## Cu$_{2}$ZnSiSe$_{2}$S$_{2}$ (C2, monoclinic)
DFT (r2SCAN) results
smallest principal effective mass of holes: 0.88 m_0
effective hole mass m$_{h}$* along the direction of largest mass: 0.99 m_0
m*$_{DOS}$,h: 1.69 m_0
separation ΔE between the top valence band and the next lower band at the hole band edge: 0.00 eV
smallest energy separation to the next band among states near the valence band maximum: 0.00 eV
splitting between the spin-up and spin-down valence band maxima: 0.00 eV

## Sr$_{2}$PrInTe$_{5}$ (Cmc2$_{1}$, orthorhombic)
r2SCAN+rVV10 results
smallest principal effective mass of holes: 0.57 m_0
effective hole mass m$_{h}$* along the direction of largest mass: 4.05 m_0
m*$_{DOS}$,h: 1.90 m_0
separation ΔE between the top valence band and the next lower band at the hole band edge: 0.03 eV
smallest energy separation to the next band among states near the valence band maximum: 0.00 eV
splitting between the spin-up and spin-down valence band maxima: 0.00 eV